Calculated properties

HSE06 run on CO2-V finished: calculated minimum direct band gap = 10.42 eV, G_H = 140.7 GPa, Hill-averaged Young's modulus = 327.0 GPa, second-order elastic constant C11 = 342.6 GPa, second-order elastic constant C12 = -24.48 GPa, second-order elastic constant C13 = 130.6 GPa [experiment: CO2 (solid, Pa-3): Young's modulus = 13.12 GPa (80 K)]
HSE06 run on BiPb2SbTe5 (P1) finished: calculated minimum direct band gap = 1.031 eV
PBEsol run on Zn3PbHg2S6 (P1) finished: calculated minimum direct band gap = 1.220 eV
HSE06 run on CsRbLa2O4 (cesium rubidium lanthanum oxide) (P-6m2), under uniaxial strain of -3% in the [1-100] direction finished: calculated minimum direct band gap = 4.370 eV, 50th-percentile optical transition energy = 10.61 eV, strain energy E_s = 8.055 meV atom⁻¹, uniaxial stress σ (positive in tension) = -4.024 GPa
DD-r²SCANH+SOC run on Sr3MgO4 (strontium magnesium oxide) (Pm-3m) finished: calculated minimum direct band gap = 4.937 eV
SCAN0 run on tetragonal CaO3Ti perovskite, under uniaxial strain of -2.25% in the [001] direction finished: calculated minimum direct band gap = 4.914 eV [experiment: unstrained CaO3Ti (orthorhombic perovskite, Pnma): smallest direct gap = 3.5 eV (Gamma-Gamma, approximate)]
mBEEF run on K4ThO4 (potassium thorium oxide) (C2/m) finished: calculated minimum direct band gap = 1.554 eV
revTPSS run on BaSb3 (barium antimonide) (P2_1/c) finished: calculated minimum direct band gap = 0.566 eV